{"compound": "Ba6NiPt2", "space_group": "C2/m", "method": "r2SCAN+rVV10", "density of states at the Fermi level with spin-orbit coupling [per eV per atom]": 0.47}
{"compound": "Sc5GaSb3", "space_group": "Pnma", "method": "DFT-r2SCAN", "density of states at the Fermi level with spin-orbit coupling [per eV per atom]": 0.75}
{"compound": "tetragonal Mg2HfAl5", "space_group": "#139", "method": "DFT-r2SCAN", "density of states at the Fermi level with spin-orbit coupling [per eV per atom]": 0.34, "spin-orbit-corrected cohesive energy E_coh [eV atom⁻¹]": 3.61}
{"compound": "tetragonal ZrPt2In7", "space_group": "#139", "method": "DFT-r2SCAN", "density of states at the Fermi level with spin-orbit coupling [per eV per atom]": 0.29}
{"compound": "Ca2Au2InGa3", "space_group": "Cm", "method": "DFT-r2SCAN", "density of states at the Fermi level with spin-orbit coupling [per eV per atom]": 0.27}
{"compound": "monoclinic Ag4Au3Sn2", "space_group": "#12", "method": "DFT-r2SCAN", "density of states at the Fermi level with spin-orbit coupling [per eV per atom]": 0.31}
{"compound": "orthorhombic La3Mg2Au3Al", "space_group": "#38", "method": "DFT-r2SCAN", "density of states at the Fermi level with spin-orbit coupling [per eV per atom]": 0.65}
{"compound": "HfNiCuIn", "space_group": "F-43m", "method": "DFT-r2SCAN", "density of states at the Fermi level with spin-orbit coupling [per eV per atom]": 0.38}
{"compound": "orthorhombic In3Te", "space_group": "#44", "method": "r2SCAN+rVV10", "density of states at the Fermi level with spin-orbit coupling [per eV per atom]": 0.31}
{"compound": "orthorhombic LaRuSb3", "space_group": "#57", "method": "r2SCAN+rVV10", "density of states at the Fermi level with spin-orbit coupling [per eV per atom]": 0.48}
{"compound": "rhombohedral Cu2Te3", "space_group": "#166", "method": "r2SCAN+rVV10", "density of states at the Fermi level with spin-orbit coupling [per eV per atom]": 0.57}
{"compound": "KNpS3", "space_group": "Pm-3m", "method": "r2SCAN+rVV10", "density of states at the Fermi level with spin-orbit coupling [per eV per atom]": 0.35}
{"compound": "tetragonal Hf2CuIn", "space_group": "#123", "method": "DFT-r2SCAN", "density of states at the Fermi level with spin-orbit coupling [per eV per atom]": 0.58}
{"compound": "tetragonal Sr2Pt4AuGe3", "space_group": "#115", "method": "DFT-r2SCAN", "density of states at the Fermi level with spin-orbit coupling [per eV per atom]": 0.46}
{"compound": "tetragonal HfZr2Zn3", "space_group": "#123", "method": "DFT-r2SCAN", "density of states at the Fermi level with spin-orbit coupling [per eV per atom]": 0.17, "spin-orbit-corrected cohesive energy E_coh [eV atom⁻¹]": 3.90}
{"compound": "MgHg", "space_group": "Pm-3m", "method": "DFT-r2SCAN", "density of states at the Fermi level with spin-orbit coupling [per eV per atom]": 0.32}
{"compound": "Sc3TeSe", "space_group": "P21/m", "method": "DFT-r2SCAN", "density of states at the Fermi level with spin-orbit coupling [per eV per atom]": 0.60}
{"compound": "tetragonal FeGeOTe", "space_group": "#129", "method": "DFT-r2SCAN", "density of states at the Fermi level with spin-orbit coupling [per eV per atom]": 0.25}
{"compound": "orthorhombic LaAgAu2", "space_group": "#59", "method": "DFT-r2SCAN", "density of states at the Fermi level with spin-orbit coupling [per eV per atom]": 0.42}
{"compound": "monoclinic SrAgVTe3", "space_group": "#11", "method": "r2SCAN+rVV10", "density of states at the Fermi level with spin-orbit coupling [per eV per atom]": 0.57}
{"compound": "monoclinic Ag5SnSe6", "space_group": "#12", "method": "DFT-r2SCAN", "density of states at the Fermi level with spin-orbit coupling [per eV per atom]": 0.44}
{"compound": "AgAu4Ga", "space_group": "Imma", "method": "DFT-r2SCAN", "density of states at the Fermi level with spin-orbit coupling [per eV per atom]": 0.30}
{"compound": "rhombohedral Sc2Ir3Si", "space_group": "#166", "method": "DFT-r2SCAN", "density of states at the Fermi level with spin-orbit coupling [per eV per atom]": 0.61, "spin-orbit-corrected cohesive energy E_coh [eV atom⁻¹]": 6.35}
{"compound": "CsAu5Ga9", "space_group": "P63/mmc", "method": "DFT-r2SCAN", "density of states at the Fermi level with spin-orbit coupling [per eV per atom]": 0.32}